DFT results

- PtAu (space group P4/mmm), (110) slab, 7.9 Å film: PBE (remark: doubtful: it includes the strain energy of another functional's geometry) specific surface energy 1.25 J/m^2